Simulation summary

SevenNet-0 (machine-learned potential) run on AsBi4IO4 (space group C2/m), [001] axis strained uniaxially by +0.75% finished: elastic strain energy = 0.216 meV per atom, σ_uniaxial (tensile > 0) = 0.436 GPa
DFT-PBE run on GeSi (space group R-3m), biaxially strained by +1% in the (10-10) plane finished: elastic strain energy = 2.317 meV per atom, direction-averaged in-plane stress σ_ip (positive for tension) = 1.654 GPa
PET-OMat-S (machine-learned potential) run on HfN4VZr2 (space group Pmm2), [010] axis strained uniaxially by -1.2% finished: elastic strain energy = 2.445 meV per atom, σ_uniaxial (tensile > 0) = -5.837 GPa
GFN1-xTB (tight binding) run on Ge5Sn3 (space group P3m1), [1-100] axis strained uniaxially by -1% finished: elastic strain energy = 0.425 meV per atom, σ_uniaxial (tensile > 0) = -0.488 GPa
MACE-MPA-0 (machine-learned potential) run on L11 CuNi, -3.6% biaxial strain in (0001), no Poisson relaxation finished: elastic strain energy = 44.05 meV per atom, direction-averaged in-plane stress σ_ip (positive for tension) = -19.40 GPa
DFT-PBEsol run on Cd2SeTe (space group R3m), +3% biaxial strain in (0001), no Poisson relaxation finished: elastic strain energy = 16.03 meV per atom, direction-averaged in-plane stress σ_ip (positive for tension) = 2.761 GPa
PET-OMat-S (machine-learned potential) run on Mo4GaSe8 (space group F-43m), -1.6% biaxial strain in the (001) plane finished: elastic strain energy = 4.949 meV per atom, direction-averaged in-plane stress σ_ip (positive for tension) = -2.469 GPa
DFT-PBEsol run on Hf2S8SnTi, freestanding sheet, uniaxially strained in-plane by +1.5%, normal to a shortest lattice vector, remaining dimensions unchanged finished: elastic strain energy = 1.671 meV per atom, uniaxial stress as force per unit width (positive for tension) = 1.053 N/m
SevenNet-0 (machine-learned potential) run on PdPtSi2 (space group Pmc21), +3.6% biaxial strain in (010), no Poisson relaxation finished: elastic strain energy = 32.35 meV per atom, direction-averaged in-plane stress σ_ip (positive for tension) = 8.494 GPa
DFT-PBEsol run on Ba3HfTi2O9 (space group P4/mmm), +2.25% shear strain between [100] and [001] finished: elastic strain energy = 2.376 meV per atom, shearing stress = 2.565 GPa
PET-OMat-S (machine-learned potential) run on CoSiTi (space group P-62m), biaxially strained by -1.2% in the (11-20) plane finished: elastic strain energy = 3.721 meV per atom, direction-averaged in-plane stress σ_ip (positive for tension) = -3.856 GPa
DFT-PBEsol run on CdMg2O4Zn (space group Pm), biaxially strained by -2% in the (001) plane finished: elastic strain energy = 5.018 meV per atom, direction-averaged in-plane stress σ_ip (positive for tension) = -2.954 GPa
DFT-r2SCAN run on Ge4HfO16Si2Sn (space group Cm), -3% biaxial strain in (100), no Poisson relaxation finished: elastic strain energy = 43.30 meV per atom, direction-averaged in-plane stress σ_ip (positive for tension) = -24.82 GPa
DFT-PBEsol run on C2GaV (space group P3m1), [0001] axis strained uniaxially by +3% finished: elastic strain energy = 2.271 meV per atom, σ_uniaxial (tensile > 0) = 1.758 GPa
DFT-PBEsol run on O6PbSrTiZr (space group P4mm), [001] axis strained uniaxially by +1.5% finished: elastic strain energy = 0.740 meV per atom, σ_uniaxial (tensile > 0) = 1.317 GPa
PET-OMat-S (machine-learned potential) run on O2Si (space group Pna21), [010] axis strained uniaxially by +3.6% finished: elastic strain energy = 3.553 meV per atom, σ_uniaxial (tensile > 0) = 2.011 GPa